First-principles data

PBE0 run on InGaZnO4 (P2/m), complex of zinc on the gallium site and the hydrogen interstitial, an ordered alloy finished: E_bind ((Zn_{Ga}–H_{i})[+] formed from Zn_{Ga}[0] + H_{i}[+], positive means attraction) = 0.12 eV, E_bind ((Zn_{Ga}–H_{i})[0] formed from Zn_{Ga}[-] + H_{i}[+], positive means attraction) = 0.62 eV
r2SCAN+rVV10 with HSE06 band edges run on alpha-BeCl2 (Ibam), Be vacancy finished: free-to-bound emission linewidth at 300 K (electron capture in charge state -1) = 0.65 eV